Within r2SCAN, C on O's site in monoclinic ZrO2 (P21/c) (on the O site with 4 Zr neighbours at a mean 2.21 Å, net spin 0 μB at charge 0 and 1 μB at charge -1, in a metastable form at charge 0) (remark: one charge is never the lowest (negative U); a lower electronic state was found; one vibration describes it poorly; from an extrapolated curve; such values missed their lab check) is found to have an electron–phonon coupling strength (Huang–Rhys factor) in charge state -1, from the geometry of charge state 0 of 97.

Al on Ge's site next to S on Ge's site in diamond-cubic Ge (Fd-3m) (net spin 1 μB at charge 0 and 0 μB at charge -1) was studied in DD-r²SCAN (remark: it has rearranged away from the named sites; one vibration describes it poorly; from an extrapolated curve; such values missed their lab check), where its electron–phonon coupling strength (Huang–Rhys factor) in charge state 0, from the geometry of charge state -1 equals 49.

The point defect W_Al in sapphire (Al2O3) (μ_tot(q = -2) = 1 μB, μ_tot(q = -3) = 0 μB) was studied in DD-r²SCAN (remark: one charge is never the lowest (negative U); one vibration describes it poorly; a lower state was found; such values missed their lab check), where its electron–phonon coupling strength (Huang–Rhys factor) in charge state -2, from the geometry of charge state -3 equals 43, its energy of the effective phonon mode at charge -2, 1D configuration coordinate for the -2/-3 transition equals 37 meV, its electron–phonon coupling strength (Huang–Rhys factor) in charge state -3, from the geometry of charge state -2 equals 36, its energy of the effective phonon mode at charge -3, 1D configuration coordinate for the -2/-3 transition equals 38 meV and its spectral width of the emission at T = 0 K (h⁺ capture, initial q = -3) equals 0.57 eV.

Within r2SCAN, interstitial O in wurtzite AlN (P63mc) (net spin 0 μB at charge 0 and 1 μB at charge -1) (remark: one charge is never the lowest (negative U); one vibration describes it poorly; such values missed their lab check) is found to have an electron–phonon coupling strength (Huang–Rhys factor) in charge state 0, from the geometry of charge state -1 of 59, an energy of the effective phonon mode at charge 0, 1D configuration coordinate for the 0/-1 transition of 38 meV, an energy of the effective phonon mode at charge -1, 1D configuration coordinate for the 0/-1 transition of 53 meV and a spectral width of the emission at T = 0 K (h⁺ capture, initial q = -1) of 0.51 eV.

Within r2SCAN, the Sn_Si–F_O center in α-quartz SiO2 (μ_tot(q = 0) = 1 μB, μ_tot(q = -1) = 0 μB, q = 0 in a metastable atomic configuration) (remark: it has rearranged away from the named sites; one vibration describes it poorly; such values missed their lab check) is found to have an electron–phonon coupling strength (Huang–Rhys factor) in charge state 0, from the geometry of charge state -1 of 57, an energy of the effective phonon mode at charge 0, 1D configuration coordinate for the 0/-1 transition of 18 meV, an electron–phonon coupling strength (Huang–Rhys factor) in charge state -1, from the geometry of charge state 0 of 64, an energy of the effective phonon mode at charge -1, 1D configuration coordinate for the 0/-1 transition of 19 meV, an emission FWHM at 0 K for electron capture in charge state 0 of 0.55 eV and a spectral width of the emission at T = 0 K (h⁺ capture, initial q = -1) of 0.52 eV.

Within HSE06, N on O's site in HfO2 (Pca21) (on the O site with 3 Hf neighbours at a mean 2.10 Å, net spin 0 μB at charge +3 and 1 μB at charge +2) (remark: it has rearranged away from the named sites; a lower electronic state was found; one vibration describes it poorly; such values missed their lab check) is found to have an electron–phonon coupling strength (Huang–Rhys factor) in charge state +3, from the geometry of charge state +2 of 32, an energy of the effective phonon mode at charge +3, 1D configuration coordinate for the +3/+2 transition of 71 meV, an electron–phonon coupling strength (Huang–Rhys factor) in charge state +2, from the geometry of charge state +3 of 110 and an energy of the effective phonon mode at charge +2, 1D configuration coordinate for the +3/+2 transition of 35 meV.

The Ge_Si–C_Si center in beta-Si3N4 (μ_tot(q = -2) = 0 μB, μ_tot(q = -3) = 1 μB, q = -2 in a metastable atomic configuration) was studied in r2SCAN (remark: one charge is never the lowest (negative U); one vibration describes it poorly; from an extrapolated curve; such values missed their lab check), where its electron–phonon coupling strength (Huang–Rhys factor) in charge state -3, from the geometry of charge state -2 equals 51.

The point defect S_O in monoclinic Ga2O3 (O sublattice position coordinated by 3 Ga atoms, mean separation 1.91 Å, total spin magnetization 0 μB (charge state +4), 1 μB (charge state +3), metastable state of the +4 defect) was studied in HISS (remark: it has rearranged away from the named sites; the same atoms are lower as another defect; a lower electronic state was found; one charge is never the lowest (negative U); one vibration describes it poorly; such values missed their lab check), where its electron–phonon coupling strength (Huang–Rhys factor) in charge state +4, from the geometry of charge state +3 equals 51, its energy of the effective phonon mode at charge +4, 1D configuration coordinate for the +4/+3 transition equals 72 meV and its energy of the effective phonon mode at charge +3, 1D configuration coordinate for the +4/+3 transition equals 32 meV.

The point defect Pt_Mg in MgO (magnesium oxide) (μ_tot(q = -1) = 1 μB, μ_tot(q = -2) = 0 μB) was studied in r2SCAN (remark: one vibration describes it poorly; such values missed their lab check), where its electron–phonon coupling strength (Huang–Rhys factor) in charge state -1, from the geometry of charge state -2 equals 120, its energy of the effective phonon mode at charge -1, 1D configuration coordinate for the -1/-2 transition equals 16 meV, its electron–phonon coupling strength (Huang–Rhys factor) in charge state -2, from the geometry of charge state -1 equals 88, its energy of the effective phonon mode at charge -2, 1D configuration coordinate for the -1/-2 transition equals 18 meV and its spectral width of the emission at T = 0 K (h⁺ capture, initial q = -2) equals 0.51 eV.

The H_i–Si_C center in 4H-SiC (C_h site, net magnetic moment 0 μB at q = +1 and 1 μB at q = 0, not the lowest-energy form but a metastable one at q = +1) was studied in DD-r²SCAN (remark: one charge is never the lowest (negative U); one vibration describes it poorly; such values missed their lab check), where its electron–phonon coupling strength (Huang–Rhys factor) in charge state +1, from the geometry of charge state 0 equals 12, its energy of the effective phonon mode at charge +1, 1D configuration coordinate for the +1/0 transition equals 77 meV, its energy of the effective phonon mode at charge 0, 1D configuration coordinate for the +1/0 transition equals 94 meV and its spectral width of the emission at T = 0 K (h⁺ capture, initial q = 0) equals 0.49 eV.